Computed values

Formula; Symmetry; Theory; EFG V_zz (La) [×10²¹ V/m²]; La-site field-gradient asymmetry parameter; Modulus of the lanthanum nuclear quadrupole coupling e²Qq/h [MHz]; Highest-frequency La NQR line [MHz]; EFG V_zz (Ge) [×10²¹ V/m²]; Ge-site field-gradient asymmetry parameter
Rh2LaGeP; P4/nmm, #129; r2SCAN meta-GGA; 4.75; 0.00; 23.6; 5.07; -8.60; 0.00